First-principles data

1. ScGaN2 in C2/m, (010) surface, 6.2 Å film: r²SCAN+rVV10 (remark: doubtful: the cells may differ in a second way, such as a distortion that only some of them made, so their differences needn't come from the stated change) computed smallest valence-to-conduction band gap at the same k-point 1.032 eV
2. Rb5AgAs2 in R-3m, Sn substituting for As, 1 in 8: r²SCAN net μ_spin per cell 1 μB, largest local spin magnetic moment μ_spin 0.209 μB
3. Nb3WSi2C6 in No. 156, Si-site Sn (Sn_Si) (site 1 of 2), substituted fraction x = 1/6: HSE06 mean density of states in a window of roughly ±0.4 eV centred on EF 0.290 states/eV per atom
4. MgTiZn2 in No. 225: LDA (remark: doubtful: it includes the strain energy of another functional's geometry) E_form -0.12 eV per atom
5. Nb2CN in No. 44: LAK (remark: doubtful: it includes the strain energy of another functional's geometry) ΔE_mix vs. P-6m2 NbN and P-6m2 NbC -24.78 meV/atom
6. MnNiSe3 in R-3, (10-11) surface, 10.1 Å film: rMS-RPBEl (remark: doubtful) total magnetic moment per atom 0.46 μB/atom
7. LaPd2SbP (100) surface in No. 129, t_film = 8.9 Å: HSE06 (remark: doubtful: it includes the strain energy of another functional's geometry) surface energy per unit area 0.95 J/m²
8. YVO4 in C2/c, Na substituting for Y, 1 in 4: GAM computed maximum bandgap in the neighbourhood of the Fermi energy 2.700 eV, computed HOMO-LUMO energy gap ΔEHL 0.000 eV [experimental value: undoped YVO4 (I41/amd): band gap = 3.8 eV]
9. KIrS2 (11-20) surface in No. 160, t_film = 9.2 Å: r²SCAN+SOC (remark: doubtful: it includes the strain energy of another functional's geometry) surface energy per unit area 0.93 J/m²
10. La2FeAlC in No. 123: LDA+SOC computed Eg 0.00 eV
11. Fe4Pd3Ni (010) surface in No. 12, t_film = 6.8 Å: GGA-PBEsol total magnetic moment per atom 1.68 μB/atom
12. YNb3Fe8 in P3m1, neutral Nb vacancy (next to 12 Fe and 4 Nb), 36-atom cell: r²SCAN mean density of states in a window of roughly ±0.4 eV centred on EF 0.763 states/eV per atom, spin polarisation in the vicinity of the Fermi level 1.09 %, net μ_spin per cell 45.36 μB, largest local spin magnetic moment μ_spin 2.667 μB
13. Nb8Al in Fmmm: GGA-PBEsol B0 176 GPa
14. Rh2NiAl3 in No. 123: OFR2 mean density of states in a window of roughly ±0.2 eV centred on EF 0.417 states/eV per atom
15. Pt5Ag6 in No. 8, neutral vacant Pt site (Va_Pt) (next to 7 Ag and 5 Pt), 33-atom cell, Ag-rich growth conditions: r²SCAN+SOC (remark: doubtful: it includes the strain energy of another functional's geometry) formation energy 1.34 eV
16. ordered Sn2SbTe2.5Se1.5 in No. 1: GGA-PBEsol average volume per atom 31.1 Å^3/atom